First-principles data

The (110) surface of ZnPb in Pm-3m (12.9 Å film) was studied in r²SCAN, where its electronic density of states near the Fermi level (within about 0.2 eV) equals 0.508 states/eV per atom.